Calculated properties

Al4NSb3 (I-42m), uniaxial [110] strain of +4.5%, laterally clamped
functional: DFT-HSE06
theoretical smallest direct gap: 0.717 eV
energy relative to the unstrained cell: 18.79 meV/atom
uniaxial stress, positive in tension: 5.636 GPa

HfTi2Pt4Bi4 (I-42m)
functional: DFT-r2SCAN
lowest optical phonon at the zone centre (negative if imaginary): 65.05 cm⁻¹
mean lattice thermal conductivity at 300 K: 5.955 W/(m K)
lattice thermal conductivity across the c axis at 300 K: 5.992 W/(m K)
lattice thermal conductivity along the c axis at 300 K: 5.880 W/(m K)
mean lattice thermal conductivity at 300 K with a single isotope of each element: 6.002 W/(m K)

Sn2Si7C (R3m), +0.75% isotropic strain within the (0001) plane
functional: DFT-HSE06
theoretical band gap: 0.00 eV

Hf5Sc3In (Fmm2)
functional: DFT-r2SCAN
volume: 22.6 Å³/atom

CdHg2BeS4 (Cm)
functional: r²SCAN+rVV10
hole mass (harmonic mean over directions): 0.301 m_e

beta-AuSe
functional: r²SCAN+D3(BJ)
theoretical band gap: 0.00 eV
observed: band gap = 0.6 eV (α, bulk)

NaCuHgHfSSe3 (P1)
functional: DFT-PBEsol
bulk modulus: 43 GPa

Fr2ScInI6 (Fm-3m)
functional: DD-RSH-CAM
theoretical band gap: 3.59 eV

B2NAs (Pmn21), using the B2NP cell parameters
functional: DFT-PBEsol
density of states within about 0.2 eV of the Fermi level: 0.079 states/eV per atom

NaLiZnGeSe4 (Pc)
functional: DFT-HSE06
volume: 25.8 Å³/atom

Mg3ZnGe4O12 (C2)
functional: rMS-RPBEl
electron effective mass: 0.34 m_e

InAlAsBi (Pmmn)
functional: PET-OMAD-S (machine-learned potential)
lowest optical phonon at the zone centre (negative if imaginary): 28.38 cm⁻¹